{"formula": "Co6Ti5Sc", "sg": "Immm", "case": "(001) slab, 18.9 Å film", "xc": "r2SCAN", "remark": "doubtful", "density of states within about 0.2 eV of the Fermi level [states/eV per atom]": 0.543, "spin polarisation near the Fermi level [%]": 32.84, "largest spin moment on one atom [μB]": 1.392}